Simulation summary

HgCd2F6 in P-3m1 | DFT (LDA) | formation energy per atom: -2.28 eV/atom
Ga3SbSe3Te3 in Cm | DFT-r2SCAN (remark: doubtful: it includes the strain energy of another functional's geometry) | formation energy per atom: -0.35 eV/atom
magnesium phosphide in Pn-3m | MACE-MPA-0 (machine-learned potential) | formation energy per atom: -0.49 eV/atom; vs experiment: Mg3P2 (Ia-3): formation enthalpy = -0.962 eV/atom (298 K)
PbPtSeTe in P4/mmm | optB88-vdW | formation energy per atom: -0.08 eV/atom